Computed values

According to DFT-r2SCAN, Mn-for-Al substitution at the metastable Σ5 (310)[001] STGB of θ-CuAl₂ (solute replacing Al at 2.6 Å from the GB plane, coverage of 1 atom per 0.91 nm²) (remark: not checked against measurements) has an energy of the segregated solute minus that of the solute on a substitutional site in bulk CuAl₂ of -0.37 eV.